With PBEsol at r2SCAN's lattice, we obtain for a sodium–nitrogen defect pair ($\mathrm{Na_{i}}$–$\mathrm{N_{O}}$) in alpha-quartz SiO$_2$ in P3$_2$21, #154 (C1 geometry, q = +1) a mean distance from N to 2 Si neighbours (for the defect's N) of 1.721 Å.